Computed values

* tetragonal Mg₂AgGaSe₄ (I-42m), (100) facet, slab thickness = 11.9 Å: DFT (r2SCAN) ionization potential 6.11 eV
* rhombohedral CaZnPH (R-3m), (11-20) facet, slab thickness = 9.9 Å: hybrid DFT (HSE06) ionization potential 4.46 eV
* Sc2Te3 (R-3), (11-20) surface, 3.5 Å film: DFT (r2SCAN) ionization potential 5.25 eV
* orthorhombic BiGaO₃ (Pnma), (100) facet, slab thickness = 8.4 Å: DFT (r2SCAN) ionization potential 5.78 eV
* In4GaAsSb4 (Imm2), (100) surface, 9.0 Å film: DFT (LDA) ionization potential 4.70 eV
* orthorhombic ordered Mg₀.₅Cd₀.₅S₀.₅Se₀.₅ (Pmn2₁), (100) facet, slab thickness = 10.4 Å: hybrid DFT (HSE06) ionization potential 6.61 eV
* orthorhombic Cu₂SiSeTe₂ (Cmc2₁), (010) facet, slab thickness = 3.5 Å: DFT (r2SCAN) ionization potential 4.94 eV
* GaAl3PSb3 (R3m), (11-20) surface, 8.5 Å film: HSE03+SOC (remark: doubtful: this k-mesh is coarse for a metal) ionization potential 5.22 eV
* CaF2 (Fm-3m), (311) surface, 11.5 Å film: DFT-PBEsol ionization potential 7.31 eV; vs expt.: CaF2 (Fm-3m): ionisation energy = 11.96 eV (printed as work function, counted from valence band top)
* rhombohedral RbTlI₂ (R-3m), (10-10) facet, slab thickness = 4.3 Å: N12-SX ionization potential 5.64 eV
* monoclinic Ca₂BiF (P2₁/c), (001) facet, slab thickness = 10.3 Å: DFT-PBEsol ionization potential 4.12 eV
* CoC₄N₂H₄Cl₂, N_C× center in a sheet, calculated in a cell of 26 atoms: r2SCAN+rVV10 (remark: doubtful) ionization potential 4.96 eV
* orthorhombic Rb₂PbO₃ (Pnma), (100) facet, slab thickness = 9.1 Å: DFT (r2SCAN) ionization potential 4.18 eV
* monoclinic ScSeS (C2/m), (001) facet, slab thickness = 5.0 Å: WC ionization potential 5.24 eV
* orthorhombic BaCaGe (Pnma), (100) facet, slab thickness = 4.2 Å: WC ionization potential 1.27 eV
* tetragonal lithium cyanamide (I4/mmm), (100) facet, slab thickness = 3.7 Å: DFT (LDA) ionization potential 5.19 eV
* tetragonal Mg₂AgAlS₄ (I-42m), (100) facet, slab thickness = 14.2 Å: DFT (LDA) ionization potential 6.42 eV
* tetragonal ordered Mg₀.₂₅Cd₀.₂₅Zn₀.₅O (I-4m2), (100) facet, slab thickness = 11.1 Å: DFT-PBEsol ionization potential 4.51 eV
* trigonal CaMg₅As₄ (P-3m1), (11-20) facet, slab thickness = 8.6 Å: PBEsol+D3(BJ) ionization potential 4.42 eV
* monoclinic Zr₂N₂O (C2/m), (010) facet, slab thickness = 8.5 Å: DFT (r2SCAN) ionization potential 4.70 eV
* Rb2NiCl5 (I4mm), (100) surface, 7.0 Å film: DFT-PBEsol ionization potential 6.22 eV
* monoclinic ordered Mg₀.₅Cd₀.₂₅Zn₀.₂₅S (Cm), (010) facet, slab thickness = 6.0 Å: DFT (LDA) ionization potential 6.45 eV
* rhombohedral ordered In₀.₂₅Ga₀.₇₅P₀.₇₅As₀.₂₅ (R3m), (11-20) facet, slab thickness = 4.0 Å: HISS ionization potential 6.20 eV
* tetragonal BeZnGe₂As₄ (I-4), (100) facet, slab thickness = 13.8 Å: DFT (r2SCAN) ionization potential 5.30 eV